Calculated properties

Ba2TlNbO6 [R-3], -0.8% uniaxial strain along [0001]
functional: GGA-PBEsol
m_e*: 0.37 m0

zirconium tin platinum sulfide (ZrSnPtS6) [P-31c]
functional: optB88-vdW
m_e*: 1.55 m0

magnesium ytterbium tungsten oxide (Mg2YbWO6) [R3]
functional: mBEEF
m_e*: 2.12 m0

CFN [Imm2]
functional: rSCAN
m_e*: 0.76 m0

ilmenite-type zinc metatitanate, -1% uniaxial deformation along [0001]
functional: revTPSS
m_e*: 3.13 m0

GaAl3P3As [Pm]
functional: EV93
m_e*: 0.42 m0

C4H7I2NTe2 [Cc], +2.4% uniaxial deformation along [001]
functional: HSE06 hybrid DFT
remark: doubtful
m_e*: 1.81 m0

aluminum silicide (Al6Si5) [R-3c]
functional: GGA-PBEsol
m_e*: 0.25 m0